vitreous ZrO2, reaction Zr-O + H2S → Zr-SH + H-O of one molecule with one Zr-O bond, in the product state for one representative 2.18 Å Zr–O bond, attacked Zr initially coordinated by 7 O, leaving O by 3 Zr at 102° and 103° to that bond by r²SCAN+rVV10 (remark: a learned potential made the glass; other bonds change too; the attacked bond doesn't fully break) -> distance from the attacked Zr to the leaving O 2.37 Å, distance from the attacked Zr to the molecule's S 3.11 Å, distance from the molecule's S to the transferred H 4.40 Å, distance from the leaving O to the transferred H 0.97 Å